crystal	space group	functional	remark	E_mix (ref. GaAl3B2N6 and GaSc3B2N6, both Cm) [meV/atom]
GaScAl2B2N6	Cm, No. 8	PET-OMAD-S (machine-learned potential)	doubtful: the cell and its end members may not have kept one structure	-25.17